Computed values

Compound	Symmetry	Case	Theory	Result	lab value
BC8 Si	-	ε_[111] = +1.2%, uniaxial	r2SCAN	lattice constant a 6.660 Å; density 2.526 g/cm^3; average nearest-neighbour interatomic distance 2.319 Å; min. Si–1NN distance 2.318 Å; longest center-to-vertex distance in the Si coordination polyhedron 2.405 Å; mean strain normal to the load axis -0.215 %	Si (BC8, Ia-3): a = 6.64 Å (phase formed at high pressure); Si (Si-III (gamma), cubic, Ia-3): density 2.559 g/cm³ (metastable, after pressure release)
Hf4 Ru1	I4/m	6 GPa	r2SCAN	lowest zone-center optical phonon frequency (negative if imaginary) 61.06 cm-1	-
MgHgTe2	Amm2	-	SOGGA	hole effective mass (harmonic mean over directions) 0.188 m₀	-
Ag2 Br3 Cl2 Cs3	I4/mmm	ε_[110] = -1%, uniaxial	r2SCAN	mean strain normal to the load axis 0.214 %	-